{"compound": "low-density a-InGaZnO₄ model with ρ = 5.24 g·cm⁻³", "system": "In atom (neighbours O at 2.05, 2.09 and 2.14 Å; nearest metal Zn at 3.03 Å; 3.3 Å from the defect) with the most spin in its sphere at an O vacancy holding one H (charge 0; as H on metal; the missing O was bonded to 2 In and 2 Zn; nearest metals Zn at 1.8 Å, Zn at 2.0 Å, Ga at 3.3 Å, In at 3.3 Å and In at 3.4 Å)", "method": "LAK on r²SCAN geometries", "remark": "a learned potential made the glass; it may ionize in a larger cell; this form is never the stable one in HSE06", "net s spin on the atom (in its PAW sphere) [electrons]": 0.169, "net p spin on the atom (in its PAW sphere) [electrons]": 0.069, "net d spin on the atom (in its PAW sphere) [electrons]": 0.003}
{"compound": "sinoite (Si₂N₂O)", "system": "O-on-N antisite defect complexed with B at the Si position, charge 0, C1 symmetry, local vibrational mode: the highest of 2, mainly a stretch of O-B", "method": "DFT-r2SCAN", "remark": "its lab check passed, but had no case like this; may lie within the host's longitudinal optical band", "isotope shift of the harmonic wavenumber (¹⁰B in place of ¹¹B at the defect's B) [cm-1]": 29.6}
{"compound": "SiHCl₃(ads) → SiHCl₂(ads) + Cl(ads) on RhSi(011) (MnP structure, b < a < c), Si termination, Si precoverage 12.6 nm⁻²", "system": "1.58 nm² cell", "method": "harmonic transition-state theory on RPBE//rev-vdW-DF2", "remark": "the surface itself rearranges; the search may have missed a lower arrangement of the layer; the saddle is mainly another motion than the bond's breaking", "log10 of the backward rate constant in s⁻¹ (300 °C, per site at unit coverages)": -0.7}
{"compound": "surface step Al(acac)(CH₃)₂* → Al(CH₃)₂* + acac* on the molybdenum (111) surface", "system": "acac: acetylacetonate", "method": "r²SCAN+rVV10//rev-vdW-DF2", "remark": "this method puts whole depositions too far uphill", "reaction energy (each species adsorbed separately) [eV]": -0.07}
{"compound": "Ir(CO)₂/IrSi(011) (b < a < c setting, Si-terminated) with 15.3 Si/nm² preadsorbed", "system": "1.57 nm² cell", "method": "rev-vdW-DF2", "remark": "the surface itself rearranges; the layer rearranges into a lower form than its reference; an adsorbed state may be short-lived; the layer is metastable", "net Bader charge on the adsorbate [e]": -0.79, "work function change on adsorption [eV]": 0.06, "highest harmonic wavenumber of the adsorbate [cm-1]": 2022}
{"compound": "LuAlSi", "space_group": "Cmcm", "system": "(110) top surface, current along [1-10], single crystal with fully diffuse surfaces", "method": "r²SCAN + a Boltzmann size-effect model", "remark": "not checked against measurements; its bulk resistivity comes from a calculation that missed its lab check", "square-wire resistivity at 295 K (5 nm wide) [μΩ cm]": 85.4, "square-wire resistivity at 295 K (10 nm wide) [μΩ cm]": 54.1, "square-wire resistivity at 295 K (20 nm wide) [μΩ cm]": 38.4}
{"compound": "self-supported h-BN sheet one atomic layer thick", "system": "recoil ejection of N from the surface, kick 25° from the outward normal at a random open azimuth to the N atom, which has 3 N-B bonds to the surface and is outermost, 4.06 nm² cell at 0 K, one trajectory after a recoil of 20.71 eV", "method": "r²SCAN molecular dynamics", "force pulling the N back (at 3.8 fs) [eV/Å]": 4.42, "force pulling the N back (at 7.41 fs) [eV/Å]": 7.91, "force pulling the N back (at 10.92 fs) [eV/Å]": 8.12, "force pulling the N back (at 16.1 fs) [eV/Å]": 3.90, "force pulling the N back (at 22.26 fs) [eV/Å]": 3.41, "force pulling the N back (at 29.6 fs) [eV/Å]": 2.16}
{"compound": "a-Al₂O₃ between two TaN(001) contacts (4.8 extra O/nm²)", "system": "O atom (bonded to 3 Al at 1.75 to 1.80 Å; 2.6 Å from the defect's centre; 4.3 Å into the amorphous Al2O3 from the electrode's outer plane) at interstitial F (2.0 Å into the amorphous Al2O3 from the electrode's outer plane) in a stack", "method": "DFT-r2SCAN", "remark": "one small model of the interface; the stack has a lower, rebuilt form", "Bader charge of O (ground state) [e]": -1.73, "gain of electrons on the atom with a core hole (in the bands within about 1 eV of the Fermi level)": 0.00}
{"compound": "one chlorine atom introduced into the amorphous Ta₅₀Si₂₀N₃₀ structure", "system": "in one cell, at the highest saddle of the easiest endless path, with nearby atoms Ta 2.50, Si 2.54, Ta 2.54, N 2.56, Si 2.60, Ta 2.62, N 2.65 Å away", "method": "DFT-r2SCAN", "remark": "a learned potential made the glass; no mode is imaginary here, as the unstable one also moves the host", "vibrational frequency of Cl in the fixed host (lowest of three modes) [cm⁻¹]": 226, "vibrational frequency of Cl in the fixed host (middle of three modes) [cm⁻¹]": 243, "vibrational frequency of Cl in the fixed host (highest of three modes) [cm⁻¹]": 306}
{"compound": "zincblende SiGe", "space_group": "F4̄3m", "system": "Si-site vacancy complexed with P at the Ge position, an ordered alloy, charge -1, C3v symmetry, atom: the defect's P, with 3 Si as neighbours", "method": "DFT-r2SCAN", "remark": "the ground state's spin is unsure; another spin is lower in r2SCAN", "on-site force constant (stiffest axis, with all other atoms held) [eV/Å²]": 12.0, "on-site force constant (middle axis, with all other atoms held) [eV/Å²]": 12.0, "on-site force constant (softest axis, with all other atoms held) [eV/Å²]": 5.65}
{"compound": "β-Ga₂O₃", "space_group": "C2/m", "system": "H in an interstitial position complexed with Li at the Ga position, charge 0, spin 1/2, on the Ga site with 4 O at a mean 1.84 Å, about C1 symmetry, nucleus: Ga with 4 O at 1.83 to 1.86 Å, 3.28 Å from the atom with the most spin", "method": "DD-PBE0 on HSE06 geometries", "remark": "the sign means little, as η is near 1", "quadrupole coupling eQVzz/h of ⁶⁹Ga [MHz]": 15.9}
{"compound": "α-quartz GeO2", "space_group": "P3121", "system": "Al on Ge's site next to F on O's site, in its lowest form at each charge", "method": "HSEsol", "remark": "the supercell may bias an open shell's anisotropy; not checked against measurements", "slope of the formation energy with tensile biaxial strain in the (001) plane (charge +1, Fermi level at the valence band top) [meV/%]": 7, "slope of the formation energy with tensile strain under uniaxial stress along [100] (charge +1, Fermi level at the valence band top, minimum over orientations) [meV/%]": -2, "slope of the formation energy with tensile strain under uniaxial stress along [100] (charge +1, Fermi level at the valence band top, maximum over orientations) [meV/%]": 7}
{"compound": "acetic acid adsorbed on hydroxylated monoclinic ZrO2(-111), with 2.3 terminal OH, 2.3 bridging OH and 2.3 H2O per nm²", "system": "coverage 0.75 per nm², intact", "method": "ωB97M-V//r²SCAN+rVV10", "remark": "not checked against measurements; at best metastable, as a reacted form is lower in r2SCAN+rVV10", "adsorption energy (negative if bound) [eV]": -1.42}
{"compound": "hexafluoroacetylacetone (enol) adsorbed on hydroxylated rutile SnO2(110), with 4.7 terminal OH and 4.7 bridging OH per nm²", "system": "coverage 0.78 per nm², intact", "method": "ωB97M-V//r²SCAN+rVV10", "remark": "not checked against measurements; depends on the slab's thickness", "adsorption energy (negative if bound) [eV]": -0.84}
{"compound": "a-MgAl₂O₄", "system": "one He atom, at one cell's lowest site, centred 2.67 Å from the nearest atom of the undisturbed glass, closest contact He to O 2.69 Å, at rest", "method": "r²SCAN+rVV10", "remark": "a learned potential made the glass", "Bader charge of He [e]": -0.02, "largest displacement of an atom of the glass [Å]": 0.03, "strain energy of the glass [eV]": 0.00}
{"compound": "amorphous Si₃N₄ at surface coverages of 4.3 nm⁻² for NH₂ and 4.3 nm⁻² for NH", "system": "gain peak (mostly the bend of NH bonded to Hf and Si) in the infrared difference spectrum (after less before, reacting groups only, field normal to the surface, 20 cm-1 line width) of the step N-H* + Hf(NMe2)4 → N-Hf(NMe2)3* + HNMe2, 1.2 nm² cell", "method": "r²SCAN+rVV10", "remark": "such values missed their lab check in r2SCAN+rVV10; one small patch, and a learned potential made the glass; the product may have lower forms", "harmonic wavenumber [cm-1]": 1062}